Computed values

PET-OMAD-S (machine-learned potential) predicts that monoclinic Au3CuSn2Sb2 (space group #3) (2:2 superlattice) has an incompressibility of 90 GPa.
PET-OMAD-S (machine-learned potential) predicts that cubic CaZrIr4 (space group #216) (1:1 superlattice) has an incompressibility of 225 GPa.
PET-MAD-S 1.6 (machine-learned potential) gives trigonal Al2NP (space group #156) an incompressibility of 123 GPa.
MACE-MPA-0 (machine-learned potential) gives Mn6ZnHgCN (space group P4/mmm) (2 + 2 superlattice) an incompressibility of 130 GPa.
PET-OMat-S (machine-learned potential) gives Cd2MgZnSeTe3 (space group Pmm2) (2 + 2 superlattice) an incompressibility of 38 GPa.
MACE-MPA-0 (machine-learned potential) predicts that monoclinic TaTiNb2Re4 (space group #10) (1:1 superlattice) has an incompressibility of 298 GPa.
PET-OMat-S+D3(BJ) (machine-learned potential) gives monoclinic Ca2SrMgSi2 (space group #14) (2:2 superlattice) an incompressibility of 36 GPa.
RPBE gives tetragonal ordered Rb0.5K0.5Cl (space group #123) (1:1 superlattice) an incompressibility of 15 GPa. In the lab, Rb0.5K0.5Cl (alloy, rock salt, Fm-3m) shows a bulk modulus of 16.9 GPa (300 K, adiabatic, from single-crystal constants, resonance).
PET-MAD-S 1.6+D3(BJ) (machine-learned potential) predicts that orthorhombic In3Ga3P2As2Sb2 (space group #31) (2:2 superlattice) has an incompressibility of 59 GPa.
SevenNet-l3i5 (machine-learned potential) predicts that orthorhombic ordered WGe0.25Si1.75 (space group #44) has an incompressibility of 218 GPa.
PBEsol gives Sn6SiGe (space group P-4m2) (1 + 1 superlattice) an incompressibility of 48 GPa.
MACE-MPA-0 (machine-learned potential) predicts that orthorhombic Sc2ZrAs2SeS (space group #47) (1:1 superlattice) has an incompressibility of 78 GPa.
PET-OMat-S (machine-learned potential) predicts that tetragonal HfBiZn (space group #123) (1:1 superlattice) (remark: doubtful: it relaxed to a cell whose proportions differ from the given one's by over 8%) has an incompressibility of 41 GPa.
PET-OMat-S (machine-learned potential) predicts that SnGe3Te2Se2 (space group Cm) (4 + 4 superlattice) has an incompressibility of 29 GPa.
MACE-MPA-0 (machine-learned potential) predicts that Mg2ZnCdO4 (space group P-4m2) (1 + 1 superlattice) has an incompressibility of 105 GPa.
MACE-MPA-0 (machine-learned potential) gives NbWRe (space group Cmmm) (1 + 1 superlattice) an incompressibility of 355 GPa.
SevenNet-0 (machine-learned potential) predicts that YScIn2Al2N6 (space group P3m1) (1 + 1 superlattice) has an incompressibility of 182 GPa.
SevenNet-l3i5 (machine-learned potential) predicts that tetragonal ordered Cd2Mg0.5Zn0.5N2 (space group #129) (2:2 superlattice) has an incompressibility of 84 GPa.
MACE-MPA-0+D3(BJ) (machine-learned potential) gives hexagonal MoSeTe (space group #187) an incompressibility of 48 GPa.
SevenNet-0 (machine-learned potential) predicts that tetragonal ordered Al0.5In0.5B2P2As (space group #115) (1:1 superlattice) has an incompressibility of 102 GPa.
Stillinger-Weber (force field) predicts that Hg2Zn2Se2TeS (space group P3m1) (1 + 1 superlattice) has an incompressibility of 67 GPa.
GFN1-xTB (tight binding) predicts that monoclinic Pb3CdSe4 (space group #12) has an incompressibility of 72 GPa.
PET-OMAD-S (machine-learned potential) predicts that orthorhombic IrPd (space group #47) (3:3 superlattice) has an incompressibility of 263 GPa.
PBEsol predicts that Ga2SbAs (space group P-4m2) (3 + 3 superlattice) has an incompressibility of 56 GPa.
PET-MAD-S 1.6 (machine-learned potential) gives tetragonal ordered Mg2Si0.5Ge0.5 (space group #129) (2:2 superlattice) an incompressibility of 58 GPa.
PET-MAD-S 1.6+D3(BJ) (machine-learned potential) predicts that trigonal ordered Sn0.5Ge0.5SSe (space group #156) (1:1 superlattice) has an incompressibility of 38 GPa.
PET-MAD-S 1.6 (machine-learned potential) predicts that trigonal ordered AlSb0.25As0.75 (space group #156) has an incompressibility of 64 GPa.
PET-OMAD-S (machine-learned potential) predicts that orthorhombic Au2CuPdIn3Sn (space group #25) (1:1 superlattice) has an incompressibility of 88 GPa.
SevenNet-0 (machine-learned potential) gives orthorhombic ordered TaAs0.5P0.5 (space group #44) an incompressibility of 176 GPa.
PET-OMat-S (machine-learned potential) predicts that monoclinic ordered Ga2P0.5As0.5Bi (space group #8) has an incompressibility of 45 GPa.
LDA predicts that tetragonal ordered Cs0.5Rb0.5SnBr3 (space group #123) (1:1 superlattice) has an incompressibility of 25 GPa.
MACE-MPA-0 (machine-learned potential) gives MnFeS2O8 (space group C2/m) (1 + 1 superlattice) an incompressibility of 57 GPa.